Computed values

[HSE12s] rhombohedral CuSeY2 (R-3m, rhombohedral), neutral point defect Cu(Y), cell size N_atoms = 28: density of states within about 0.4 eV of the Fermi energy = 0.613 states/eV per atom